When Ni4ZnO5 (space group Immm) is calculated with GGA-PBEsol, the longest Ni–X distance (X = first-shell neighbor) is 2.094 Å.

We ran GGA-PBEsol on Ni4GeSi3 (space group Pm) (+1.2% biaxial strain in the (001) plane) and found that its longest Ni–X distance (X = first-shell neighbor) is 2.803 Å and its lattice strain Δd/d0 of the (001) planes is -1.357 %.

We ran GGA-PBEsol on Ni2Pt2GeSi3 (space group Pm) (7.5 GPa) and found that its longest Ni–X distance (X = first-shell neighbor) is 2.865 Å and its ΔV/V0 is -3.674 %.

When MnP-type NiSi (-0.8% (010) biaxial strain) is calculated with GGA-PBEsol, the longest Ni–X distance (X = first-shell neighbor) is 2.649 Å and the lattice strain Δd/d0 of the (010) planes is 1.040 %.

When Li2NiW2O8 (space group P-1) (-1% (010) biaxial strain) is calculated with GGA-PBEsol, the longest Ni–X distance (X = first-shell neighbor) is 2.108 Å and the lattice strain Δd/d0 of the (010) planes is 0.782 %.

When MnFe2NiB2 (space group Fmm2) is calculated with GGA-PBEsol, the longest Ni–X distance (X = first-shell neighbor) is 2.665 Å.

When Ni3Sn2Bi2 (space group Cm) ([100] axis strained uniaxially by +1%) is calculated with GGA-PBE, the longest Ni–X distance (X = first-shell neighbor) is 3.241 Å and the mean lateral strain ε_lat is -0.263 %.

When PdNi3Ge4 (space group Pm) ([010] axis strained uniaxially by +1%) is calculated with GGA-PBE, the longest Ni–X distance (X = first-shell neighbor) is 2.896 Å and the mean lateral strain ε_lat is -0.373 %.

When FeCoPtNi (space group Pmmm) is calculated with GGA-PBE, the longest Ni–X distance (X = first-shell neighbor) is 2.616 Å.

When Pt3NiGeSi3 (space group Pm) (7.5 GPa) is calculated with GGA-PBEsol, the longest Ni–X distance (X = first-shell neighbor) is 2.869 Å and the ΔV/V0 is -3.614 %.

We ran DFT-LDA on Fe4Ni (space group Fmmm) (-1% (001) biaxial strain) and found that its longest Ni–X distance (X = first-shell neighbor) is 2.379 Å and its lattice strain Δd/d0 of the (001) planes is 0.815 %.

When Ru5Ni3 (space group Pmm2) (-1.2% (001) biaxial strain) is calculated with GGA-PBEsol, the longest Ni–X distance (X = first-shell neighbor) is 2.663 Å and the lattice strain Δd/d0 of the (001) planes is 1.064 %.

We ran GGA-PBEsol on HfNiGeSi (space group Pmn2_1) and found that its longest Ni–X distance (X = first-shell neighbor) is 2.451 Å.

We ran GGA-PBE on Pt2Ni3Cu5 (space group C2/m) (-3% uniaxial strain along [100]) and found that its longest Ni–X distance (X = first-shell neighbor) is 2.687 Å and its mean lateral strain ε_lat is 1.018 %.

We ran GGA-PBEsol on PtNi2 (space group P2/m) (+1.5% (001) biaxial strain) and found that its longest Ni–X distance (X = first-shell neighbor) is 2.743 Å and its lattice strain Δd/d0 of the (001) planes is -1.053 %.

We ran GGA-PBEsol on RuPdNi2Si4 (space group Pm) ([010] axis strained uniaxially by +0.75%) and found that its longest Ni–X distance (X = first-shell neighbor) is 2.446 Å and its mean lateral strain ε_lat is -0.245 %.